First-principles data

Calculations on rhombohedral CdPb4S4Se (R3m, rhombohedral) with DFT (PBEsol) yield a formation enthalpy of -0.54 eV/atom.

Calculations on tetragonal Co4Fe4N (I4/mmm, tetragonal) (sheared by +1.2% between the [110] and [001] axes) with DFT (PBEsol) yield a near-Fermi-level density of states (DOS, window half-width ≈ 0.2 eV) of 1.016 states/eV per atom, a spin polarisation near the Fermi level of -53.30 %, a largest atomic spin magnetic moment of 2.426 Bohr magnetons, a strain energy per atom of 0.459 meV atom⁻¹ and a shear stress τ of 1.191 GPa.

With SevenNet-l3i5 (machine-learned potential), we obtain for tetragonal Ta7Ti (P4/mmm, tetragonal) an atomic volume of 18.1 Å³/atom.

With r2SCAN meta-GGA, we obtain for tetragonal CoIrSi2Ta2 (P-4m2, tetragonal) (remark: doubtful) a directionally averaged hole effective mass (harmonic mean) of 0.544 mₑ.

Calculations on BeZn4S3Se2 (I-4m2) with DFT (PBEsol) yield an elastic stiffness coefficient c13 of 58.50 GPa, an elastic stiffness coefficient c33 of 107.3 GPa, an elastic stiffness coefficient c44 of 49.01 GPa, a ν (Hill average) of 0.288, a longitudinal acoustic velocity (polycrystalline average) of 5.204 km/s and a S-wave velocity of the polycrystalline material of 2.841 km/s.

Calculations on ZnScAlTe4 (I-4) with r2SCAN meta-GGA yield an atomic volume of 33.7 Å³/atom.

With PBE0, we obtain for Mg5BeNiS8 (Immm) a calculated band gap Eg of 1.82 eV.

With SevenNet-0 (machine-learned potential), we obtain for tetragonal PbS3SnZn (I4mm, tetragonal) a formation enthalpy of -0.48 eV/atom.

With DFT-LDA, we obtain for monoclinic Al2GaP3 (Cc, monoclinic) (uniaxially strained by -1% along [100]) a strain energy per atom of 0.841 meV atom⁻¹ and a longitudinal stress in uniaxial tension (+) or compression (−) of -1.301 GPa.

With r2SCAN meta-GGA, we obtain for FePd3Pt5 (Imm2) (spins alternating (110) planes) a near-Fermi-level density of states (DOS, window half-width ≈ 0.4 eV) of 0.969 states/eV per atom, a largest atomic spin magnetic moment of 3.637 Bohr magnetons and a total energy with respect to the ferromagnetically initialised solution of 134.7 meV per Fe atom.

Calculations on orthorhombic CuMgRhZn (Pmmm, orthorhombic) with AM05 yield a near-Fermi-level density of states (DOS, window half-width ≈ 0.2 eV) of 0.278 states/eV per atom and an avg. Fermi velocity vF of 6.526 10⁵ m/s.

Calculations on rhombohedral Ga5N4P (R3m, rhombohedral) with PET-MAD-S 1.6 (machine-learned potential) yield a Hill shear modulus of 79.89 GPa, a polycrystalline Young's modulus (Hill) of 204.2 GPa, an elastic stiffness coefficient c11 of 265.3 GPa, an elastic stiffness coefficient c12 of 97.09 GPa, an elastic stiffness coefficient c13 of 81.59 GPa and an elastic stiffness coefficient c33 of 331.5 GPa.

With HSE06 hybrid DFT, we obtain for orthorhombic BiCa2O9ScSn2 (Cmmm, orthorhombic) a calculated Eg^dir of 3.859 eV and an optical transition energy (median) of 7.827 eV.

Calculations on tetragonal Al3Mn2Ni (P4/mmm, tetragonal) with DFT-LDA yield a formation enthalpy of -0.35 eV/atom.

Calculations on ZrNi2Si2 (I4/mmm) (+4.5% shear strain between [100] and [001]) with DFT (PBEsol) yield a calculated band gap Eg of 0.00 eV.

Calculations on orthorhombic Al3Cu4 (Immm, orthorhombic) with AM05 yield a near-Fermi-level density of states (DOS, window half-width ≈ 0.2 eV) of 0.175 states/eV per atom.

Calculations on orthorhombic C4H12Si (Pnma, orthorhombic) (at 8 GPa) with r2SCAN+D3(BJ) yield an atomic volume of 6.5 Å³/atom.

Calculations on trigonal Hf2Se6V (P-31m, trigonal) with PBEsol+DMFT yield a maximum PM-phase persistent d-shell moment of 1.351 Bohr magnetons, a maximum instantaneous local moment of a d shell of 2.096 Bohr magnetons and a ratio of the quasiparticle effective mass to the band mass of 2.185.

Calculations on KAsSeTe (R3m) with HSE06 hybrid DFT yield a calculated Eg^dir of 1.834 eV.

With r2SCAN meta-GGA, we obtain for trigonal BaO6RhSc (P-31c, trigonal) a near-Fermi-level density of states (DOS, window half-width ≈ 0.4 eV) of 0.608 states/eV per atom and a largest atomic spin magnetic moment of 1.036 Bohr magnetons.

With DFT (PBEsol), we obtain for tetragonal Ag2Cs3I (P4/mmm, tetragonal) (uniaxially strained by -1.5% along [100]) an atomic volume of 42.3 Å³/atom.

Calculations on orthorhombic NbNiSi3 (Cmmm, orthorhombic) (uniaxially strained by +1.6% along [001]) with HISS yield an atomic volume of 14.0 Å³/atom.

Calculations on tetragonal CoIr2Zn (P4mm, tetragonal) with DFT-LDA (remark: doubtful) yield a Hill shear modulus of 135.1 GPa, a polycrystalline Young's modulus (Hill) of 347.3 GPa, an elastic stiffness coefficient c11 of 527.6 GPa, an elastic stiffness coefficient c12 of 121.8 GPa, an elastic stiffness coefficient c13 of 215.5 GPa and an elastic stiffness coefficient c33 of 307.9 GPa.

With SCAN, we obtain for rhombohedral AsCdK4P (R3m, rhombohedral) an electron effective mass m* of 0.27 mₑ.